DFT results

RbLiCuAs (space group P21/m) | TASK | CBM effective mass: 0.38 m_e
Ca4Rb2KCsAs4 (space group I4mm) | GGA-PBEsol | CBM effective mass: 0.23 m_e
Sb2S3 (space group P-1) | rVV10 (remark: doubtful) | CBM effective mass: 0.55 m_e
Eu3BaH4Cl4 (space group I4mm) | r²SCAN | CBM effective mass: 0.60 m_e